the gas-phase reaction Ir(C5Me5)(C2H4)2 → Ir(C5Me5)(C2H4) + C2H4 / CCSD(T)//PBE0-D3(BJ) (remark: not checked against measurements) / enthalpy of bond dissociation at 298 K 198.7 kJ/mol
gas-phase reaction Ag(NEtMe) → Ag + NEtMe / CCSD(T)//PBE0-D3(BJ) (remark: not checked against measurements) / enthalpy of bond dissociation at 298 K 132.1 kJ/mol